Computed values

formula	system	theory	remark	¹⁷O quadrupolar coupling constant C_Q [MHz]
a-In–Ga–Zn–O with cation ratio In:Ga:Zn = 3:2:1	O atom (bonded to 3 In and 1 Ga; 3.00 Å from the defect) at an O vacancy (charge 0; the missing O was bonded to 2 In and 1 Ga; nearest metals In at 1.5 Å, In at 1.8 Å, Ga at 2.2 Å, In at 3.6 Å and Ga at 3.7 Å)	LAK on r²SCAN geometries	such values missed their lab check; a learned potential made the glass; the structure isn't a minimum in HSE06	-3.02